{"compound": "clean Mo(100) surface after uptake of 10.1 Br atoms/nm²", "system": "cell area 0.79 nm²", "method": "r2SCAN+rVV10", "remark": "from a provisional projection; r2SCAN+rVV10's magnetism here may be an artefact", "mean ICOHP in the starting surface of the molybdenum–molybdenum back bonds that remain intact, surface Mo subsequently bonded to 3 added Br [eV]": -2.18, "average back-bond ICOHP to Mo after surface modification (unbroken bonds, surface Mo with 3 added Br) [eV]": -1.62}